Calculated properties

## Ge(111):F with one F per top Ge, etch step (*Ge)GeF3 + Br2(g) → *GeBr + GeBrF3(g) (Br2 breaking the last Ge-Ge back bond; once the site has reacted with 2 F2), lateral cell area of 1.25 nm²
rev-vdW-DF2//r²SCAN+rVV10 results
remark: not checked against measurements; an adsorbed atom starts beneath the surface
adsorption energy before reaction (negative if bound): -0.24 eV
reaction energy (from the separated reactants to the separated products): -1.61 eV

## hydroxylated HfO2(-111) of the monoclinic phase, with 2.3 terminal and 2.3 bridging OH groups per nm², reaction OH* + NH3 → NH2* + H2O (surface group's replacement), periodic cell with a 1.31 nm² cross section
r²SCAN+rVV10 results
remark: not checked against measurements
adsorption energy before reaction (negative if bound): -1.49 eV
reaction energy (from the separated reactants to the separated products): 0.76 eV
reaction energy (from the separated reactants to the separated products, at the best site found): 0.54 eV
reaction energy (from the separated reactants to the adsorbed products, before desorption): -0.14 eV
desorption energy of the gaseous product: 0.90 eV

## (101) surface of α-cristobalite SiO2 with 4.9 fluorine atoms per square nanometer, etch step (*O)3SiF + H(g) → (*O)2SiF• + *OH (H• breaking the Si-O back bond, from the O side), periodic slab with a lateral area of 1.63 nm²
HSE06-D3(BJ)//r²SCAN+rVV10 with a CCSD(T) cluster correction results
remark: not checked against measurements
adsorption energy before reaction (negative if bound): -0.02 eV
reaction energy (from the separated reactants to the product): 1.28 eV

## hydroxylated monoclinic ZrO2(-111) with 2.3 terminal OH, 2.3 bridging OH and 2.3 H2O per nm², reaction O-H* + Zr(NMe2)4 → O-Zr(NMe2)3* + HNMe2 (first ligand exchange), 1.33 nm² slab cell
r²SCAN+rVV10 results
remark: not checked against measurements; other bonds change too
adsorption energy before reaction (negative if bound): -1.66 eV
reaction energy (from the separated reactants to the separated products): -2.05 eV
reaction energy (from the separated reactants to the adsorbed products, before desorption): -1.92 eV

## bare α-Al2O3(0001), reaction SiH2(NHtBu)2 → SiH2(NHtBu)* + NHtBu* (dissociative adsorption), 1.37 nm² cell
r²SCAN+rVV10 results
remark: not checked against measurements; includes a rearrangement of the surface; that state lies past the path's highest saddle
adsorption energy before reaction (negative if bound): -3.23 eV

## unpassivated Si(111)-2×2 surface with silicon adatoms, reaction PH2C(CH3)3(g) → PHC(CH3)3* + H* (dissociative adsorption; PHC(CH3)3 goes to the Si rest atom and H to the Si adatom) at an adatom and the nearest rest atom (bare Si and bare Si), 1.54 nm² slab cell
rev-vdW-DF2//r²SCAN+rVV10 results
remark: not checked against measurements; the path was followed in a higher electronic state; the surface has already gained unpaired spins
adsorption energy before reaction (negative if bound): -0.95 eV

## β-Si3N4(0001) with NH2 at 6.0 × 10¹⁴ cm⁻² and NH at 6.0 × 10¹⁴ cm⁻², reaction N-Ta(NH2)(NMe2)3* + NH3 → N-Ta(NH2)2(NMe2)2* + HNMe2 (co-reactant's ligand exchange; following N-H* + Ta(NMe2)5 → N-Ta(NMe2)4* + HNMe2 and then N-Ta(NMe2)4* + NH3 → N-Ta(NH2)(NMe2)3* + HNMe2; the grafted Ta is bonded to one NH of the surface), periodic cell with a 1.50 nm² cross section
HSE06-D3(BJ)//r²SCAN+rVV10 with a ωB97M-V cluster correction results
remark: not checked against measurements
adsorption energy before reaction (negative if bound): -0.45 eV
reaction energy (from the separated reactants to the separated products): -0.01 eV
reaction energy (from the separated reactants to the adsorbed products, before desorption): -0.05 eV
desorption energy of the gaseous product: 0.04 eV

## GaN(0001) with 75 % Cl coverage relative to top-layer Ga, etch step *GaCl2 + HCl(g) → *GaCl2-Cl + H (on 1 N), where Cl is shared with Ga and Ga (HCl splitting its H-Cl bond), lateral cell area of 1.05 nm²
HSE06-D3(BJ)//r²SCAN+rVV10 results
remark: not checked against measurements; the polar slab has an unscreened field
adsorption energy before reaction (negative if bound): -0.22 eV
reaction energy (from the separated reactants to the product): 0.78 eV

## fluorinated β-Ga2O3(010), with 11.6 F per nm², ligand transfer F* + SiCl2(CH3)2 → Cl* + SiFCl(CH3)2, which hands Cl to a top Ga atom (originally bonded to 3 F and 2 O), 1.37 nm² cell
HSE06-D3(BJ)//r²SCAN+rVV10 results
remark: not checked against measurements; the surface is metastable, as it has a lower form
adsorption energy before reaction (negative if bound): -0.91 eV
reaction energy (from the separated reactants to the adsorbed products, before desorption): -1.20 eV

## (0001) face of 4H-SiC with one hydrogen atom bonded to every surface silicon atom, etch step (*C)3Si• + SF6(g) → (*C)3SiF + SF5(g) (the dangling bond taking F from SF6), periodic slab with a lateral area of 0.98 nm²
r²SCAN+rVV10 results
remark: not checked against measurements; on the hexagonally stacked one of this polytype's two terraces
adsorption energy before reaction (negative if bound): -0.15 eV
reaction energy (from the separated reactants to the separated products): -2.35 eV
reaction energy (from the separated reactants to the adsorbed products, before desorption): -2.61 eV
desorption energy of the gaseous product: 0.26 eV

## Si0.5Ge0.5(100)-(2×1) with one Cl per dimer atom, etch step (*GeCl)(*Si)2SiCl + Cl(g) → (*Si)2SiCl2 + *GeCl• (Cl• breaking the Si-Ge dimer bond, from the Si side), initial-state d(Si–Cl) = 2.05 Å, d(Si–Si) = 2.35, 2.36 Å, d(Si–Ge) = 2.47 Å, 1.22 nm² surface cell
RPBE//r²SCAN+rVV10 results
remark: not checked against measurements; one random arrangement of the alloy; without the halogen atom's spin-orbit coupling
adsorption energy before reaction (negative if bound): -0.09 eV
reaction energy (from the separated reactants to the product): -1.10 eV

## clean (10-10) face of InN, reaction N2H4(g) → NH2* + NH2* (dissociative adsorption; NH2 goes to the N atom and NH2 to the In atom) at two top atoms that face each other across a trough (bare In and bare N), 1.61 nm² slab cell
RPBE//r²SCAN+rVV10 results
remark: not checked against measurements
adsorption energy before reaction (negative if bound): -1.03 eV
reaction energy (from the separated reactants to the product): -1.20 eV

## clean (110) face of GaSb, reaction CBr4(g) → CBr3* + Br* (dissociative adsorption; CBr3 goes to the Sb atom and Br to the Ga atom) at two bonded surface atoms (bare Ga and bare Sb), 1.58 nm² slab cell
RPBE//r²SCAN+rVV10 results
remark: not checked against measurements
adsorption energy before reaction (negative if bound): 0.18 eV
reaction energy (from the separated reactants to the product): -1.02 eV

## bare InAs(110), reaction H2S → SH* + H* (dissociative adsorption), 1.57 nm² cell
rev-vdW-DF2//r²SCAN+rVV10 results
remark: not checked against measurements
adsorption energy before reaction (negative if bound): -0.69 eV
reaction energy (from the separated reactants to the product): 0.05 eV
reaction energy (from the separated reactants to the product, at the best site found): -0.68 eV

## clean (10-10) face of GaN, reaction NH3(g) → NH2* + H* (dissociative adsorption; NH2 goes to the Sc atom and H to the N atom) at two bonded surface atoms (bare Sc and bare N), 1.32 nm² slab cell
HSE06-D3(BJ)//r²SCAN+rVV10 results
remark: not checked against measurements
adsorption energy before reaction (negative if bound): -1.62 eV
reaction energy (from the separated reactants to the product): -1.95 eV